Calculated properties

[CCSD(T)//ωB97X-D3(BJ)] the gas-phase dissociative electron attachment e⁻ + AlH(OSiMe3) → Al(OSiMe3) + H⁻ (remark: not checked against measurements): thermodynamic energy threshold E_thr at 0 K = 0.70 eV
[PBE0-D3(BJ)//ωB97X-D3(BJ)] the gas-phase ion-pair formation e⁻ + AlF3(CO) → AlF2(CO)⁺ + F⁻ + e⁻ (remark: not checked against measurements): thermodynamic energy threshold E_thr at 0 K = 10.88 eV
[PBE0-D3(BJ)//ωB97X-D3(BJ)] gas-phase dissociative electron attachment e⁻ + ZnEt → Zn + C2H5⁻ (remark: not checked against measurements): thermodynamic energy threshold E_thr at 0 K = 0.86 eV
[PBE0-D3(BJ)//ωB97X-D3(BJ)] gas-phase dissociative electron attachment e⁻ + Zr(vinyl)Cl3 → Zr(vinyl)Cl2 + Cl⁻ (remark: not checked against measurements): thermodynamic energy threshold E_thr at 0 K = 1.34 eV
[ωB97M-V//ωB97X-D3(BJ)] gas-phase dissociative electron attachment e⁻ + SbMe2(SMe) → SbMe2 + SMe⁻ (remark: not checked against measurements): thermodynamic energy threshold E_thr at 0 K = 0.72 eV
[B2GP-PLYP-D3(BJ)//ωB97X-D3(BJ)] the gas-phase dissociative electron attachment e⁻ + ZnMe(OPh) → Zn(OPh) + CH3⁻ (remark: not checked against measurements): thermodynamic energy threshold E_thr at 0 K = 3.22 eV
[r2SCAN-D4//ωB97X-D3(BJ)] the gas-phase dissociative electron attachment e⁻ + CFClBr → CFCl⁻ + Br (remark: not checked against measurements): thermodynamic energy threshold E_thr at 0 K = 0.93 eV
[CCSD(T)//ωB97X-D3(BJ)] gas-phase dissociative electron attachment e⁻ + SiMe2Br → SiMe2 + Br⁻ (remark: not checked against measurements): thermodynamic energy threshold E_thr at 0 K = -0.24 eV